Calculated properties

When a neutral Mo interstitial in NbMo3S2Se6 [P3m1] (36-atom cell) is calculated with vdW-DF-cx, the density of states within about 0.4 eV of the Fermi level is 0.259 states/eV per atom.
We ran HSE on tin at the germanium position (6-fold site) in ZrRh6Ge4 [P-6m2] (25% Sn) and found that its density of states within about 0.4 eV of the Fermi level is 0.291 states/eV per atom.